We ran r2SCAN on CuF₆TcTl in P312, trigonal and found that its other spins edge below the valence band top is 0.22 eV and its other spins edge above the conduction band bottom is 0.97 eV.
When AuFe₄Zr in F4̄3m, cubic is calculated with r2SCAN, the formation energy is -0.1 eV per atom.
When alpha-Rb₂Te in Pnma, orthorhombic is calculated with r2SCAN+rVV10, the bulk over shear modulus is 2.37, the longitudinal sound speed is 2.37 km/s, the transverse sound speed is 1.23 km/s, the mean sound speed is 1.38 km/s, the Debye temperature is 116 K and the minimum lattice thermal conductivity is 0.21 W/(m K).
When PrRh₂Si₂ in I4/mmm, tetragonal is calculated with r2SCAN, the elastic constant (C11) is 251 GPa, the elastic constant (C12) is 128 GPa, the elastic constant (C13) is 92.2 GPa, the elastic constant (C33) is 196 GPa, the elastic constant (C44) is 104 GPa and the elastic constant (C66) is 128 GPa.
We ran r2SCAN on Ni₆WZn in P4/mmm, tetragonal and found that its absorption of a small sphere in water (400 to 700 nm) is 9.6 μm²/μm³ and its absorption of a small sphere in water (700 to 1350 nm) is 2.3 μm²/μm³.
We ran r2SCAN+rVV10 on LaNp₂S₆Tl₃ in C2/m, monoclinic and found that its mean Bader charge (Tl) is 0.59 e, its mean Bader charge (La) is 1.88 e, its mean Bader charge (Np) is 1.88 e and its mean Bader charge (S) is -1.23 e.
When Mo₈V₃W in Immm, orthorhombic is calculated with r2SCAN, the formation energy is -0.1 eV per atom.
We ran r2SCAN on La₄S₅Y in I4/m, tetragonal (remark: metallic, and in good metals electrons carry most of the heat) and found that its bulk over shear modulus is 2.06, its longitudinal sound speed is 5.13 km/s, its transverse sound speed is 2.78 km/s, its mean sound speed is 3.11 km/s, its Debye temperature is 318 K and its minimum lattice thermal conductivity is 0.70 W/(m K).
When Br₆CdDyRb in P3̄1c, trigonal is calculated with r2SCAN+rVV10, the distance to the next valence band is 0.00 eV.
We ran r2SCAN on MgO₆TeZr in P3̄1c, trigonal and found that its shear modulus is 59.8 GPa, its Young's modulus is 154 GPa, its Poisson ratio is 0.29, its density is 5.22 g/cm³, its hydrostatic bulk modulus is 112 GPa and its universal anisotropy index is 0.66.
We ran r2SCAN+U+rVV10 on FeI2 in C2/m and found that its magnetic moment is 0.0 μB per atom.
We ran r2SCAN on InLa₂P₃Pd₄ in P4̄m2, tetragonal and found that its electrons per atom (filled shells, La 5d) is 2.1, its band centre from the Fermi level (filled shells, La 5d) is -2.71 eV, its electrons per atom (filled shells, La 4f) is 0.2, its band centre from the Fermi level (filled shells, La 4f) is -2.13 eV, its electrons per atom (filled shells, Pd 4d) is 9.2 and its band centre from the Fermi level (filled shells, Pd 4d) is -3.51 eV.